Ba16NbP7O24N8 (Cm) by r2SCANh => net magnetic moment μ 0.00 μB per atom
WCr (Cmmm) by r2SCAN meta-GGA => net magnetic moment μ 0.00 μB per atom
MnCaNaH$_{6}$ (F$\bar{4}$3m, cubic) by r2SCAN+rVV10 => net magnetic moment μ 0.00 μB per atom
GaSc$_{7}$Mg$_{48}$Li$_{8}$O$_{64}$ (I4/mmm, tetragonal) by r2SCAN meta-GGA => net magnetic moment μ 0.00 μB per atom
TiMg$_{6}$O$_{8}$ (Fm$\bar{3}$m, cubic) by HSE06 hybrid DFT => net magnetic moment μ 0.00 μB per atom
Ni$_{2}$ZrCaSi$_{2}$ (P$\bar{3}$m1, trigonal) by r2SCAN meta-GGA => net magnetic moment μ 0.00 μB per atom
NbTi$_{7}$C$_{8}$ (Fm$\bar{3}$m, cubic) by r2SCAN meta-GGA => net magnetic moment μ 0.00 μB per atom
V$_{7}$In$_{24}$AsO$_{56}$ (Fmm2, orthorhombic) by r2SCAN meta-GGA => net magnetic moment μ 0.00 μB per atom
CuLaBaSe$_{3}$ (Pnma, orthorhombic) by r2SCAN meta-GGA => net magnetic moment μ 0.00 μB per atom
In$_{7}$NiSi$_{4}$F$_{24}$ (P$\bar{4}$2m, tetragonal) by PBE0 (remark: the magnetic order is undecided) => net magnetic moment μ 0.03 μB per atom
OsSi2 (Cmce) by r2SCAN+rVV10 => net magnetic moment μ 0.00 μB per atom
InGe$_{6}$Se$_{8}$ (R$\bar{3}$, rhombohedral) by r2SCAN+rVV10 => net magnetic moment μ 0.00 μB per atom
PdGd (Cmcm, orthorhombic) by r2SCAN meta-GGA (remark: the magnetic order is undecided) => net magnetic moment μ 3.71 μB per atom
SrZrSe$_{3}$ (strontium zirconium selenide) (Pnma, orthorhombic) by HSEsol => net magnetic moment μ 0.00 μB per atom
Pt$_{2}$Tb$_{3}$Si$_{3}$ (Cmcm, orthorhombic) by r2SCAN meta-GGA (remark: 4f moments left out) => net magnetic moment μ 0.00 μB per atom
GaInSe$_{3}$ (P6$_{1}$, hexagonal) by r2SCAN+rVV10 => net magnetic moment μ 0.00 μB per atom